Simulation summary

initially bare monoclinic HfO2(-111), after adsorbing 6.9 HCl per nm², removal of one surface atom as H2O(g), 1.31 nm² cell by RPBE//r2SCAN+rVV10 (remark: not checked against measurements; a rebuilt layer, which a real surface needn't reach; an upper bound) => ΔE$_{removal}$ at the most favorable site found, with any ligands drawn from the surface 0.70 eV
initially bare InP(110), after adsorbing 2.0 HF per nm², removal of one surface atom as In(g), 1.47 nm² cell by RPBE//r2SCAN+rVV10 (remark: not checked against measurements; a rebuilt layer, which a real surface needn't reach; an upper bound) => ΔE$_{removal}$ at the most favorable site found, with any ligands drawn from the surface 3.47 eV
H-terminated Si(100)-(2×1), one H per dimer atom, removal of one surface atom as SiH(g), 1.18 nm² cell by rev-vdW-DF2//r2SCAN+rVV10 (remark: not checked against measurements; an upper bound) => ΔE$_{removal}$ at the most favorable site found, with any ligands drawn from the surface 6.48 eV
iridium (111) surface, bare before adsorption, with 15.7 × 10¹⁴ Br atoms/cm² adsorbed, removal of one surface atom as IrBr2(g), 0.76 nm² cell by rev-vdW-DF2//r2SCAN+rVV10 (remark: not checked against measurements; a rebuilt layer, which a real surface needn't reach; an upper bound) => ΔE$_{removal}$ at the most favorable site found, with any ligands drawn from the surface 3.65 eV
initially bare rutile SnO2(110), after adsorbing 1.6 HCl per nm², removal of one surface atom as H2O(g), 1.29 nm² cell by r2SCAN+rVV10 (remark: not checked against measurements; an upper bound; sensitive to the slab's thickness) => ΔE$_{removal}$ at the most favorable site found, with any ligands drawn from the surface 4.99 eV
rearranged form of amorphous InGaZnO4 with OH, after replacing 5.2 OH per nm² by Cl, removal of one surface atom as InCl3(g), 1.16 nm² cell by r2SCAN+rVV10 (remark: not checked against measurements; a rebuilt layer, which a real surface needn't reach; an upper bound; one patch of a glass that a learned potential made) => ΔE$_{removal}$ at the most favorable site found, with any ligands drawn from the surface 6.12 eV
rearranged hydroxylated (OH-terminated) hexagonal La$_2$O$_3$(0001) surface at an adsorbed HCl coverage of 5.0 nm⁻², removal of one surface atom as LaCl3(g), 1.20 nm² cell by r2SCAN+rVV10 (remark: not checked against measurements; a rebuilt layer, which a real surface needn't reach; an upper bound) => ΔE$_{removal}$ at the most favorable site found, with any ligands drawn from the surface 4.71 eV
originally bare rutile-type TiO$_2$(110) slab with 5.2 O nm⁻² removed and 2 F added in place of each, removal of one surface atom as TiF4(g), 1.15 nm² cell by RPBE//r2SCAN+rVV10 (remark: not checked against measurements; an upper bound; sensitive to the slab's thickness) => ΔE$_{removal}$ at the most favorable site found, with any ligands drawn from the surface 0.69 eV
copper (110) surface, bare before adsorption, with 2.8 × 10¹⁴ O atoms/cm² adsorbed, removal of one surface atom as CuO(g), 0.72 nm² cell by RPBE//r2SCAN+rVV10 (remark: not checked against measurements; a rebuilt layer, which a real surface needn't reach; an upper bound) => ΔE$_{removal}$ at the most favorable site found, with any ligands drawn from the surface 4.64 eV
F-modified α-Al$_2$O$_3$(0001) with 15.3 nm⁻² bridge-bonded F, after 2:1 F-for-O substitution of 0.7 O nm⁻², removal of one surface atom as AlF3(g), 1.37 nm² cell by rev-vdW-DF2//r2SCAN+rVV10 (remark: not checked against measurements; a rebuilt layer, which a real surface needn't reach; an upper bound) => ΔE$_{removal}$ at the most favorable site found, with any ligands drawn from the surface 3.27 eV
initially bare TiN(100), after adsorbing 11.2 Cl per nm², removal of one surface atom as TiCl(g), 0.71 nm² cell by RPBE//r2SCAN+rVV10 (remark: not checked against measurements; a rebuilt layer, which a real surface needn't reach; an upper bound) => ΔE$_{removal}$ at the most favorable site found, with any ligands drawn from the surface 5.77 eV
Si$_{0.5}$Ge$_{0.5}$(100)(2×1) with one H per dimer atom, after H-to-Cl exchange of 3.3 H/nm², removal of one surface atom as GeCl4(g), 1.23 nm² cell by rev-vdW-DF2//r2SCAN+rVV10 (remark: not checked against measurements; an upper bound; one random arrangement of the alloy) => ΔE$_{removal}$ at the most favorable site found, with any ligands drawn from the surface 7.50 eV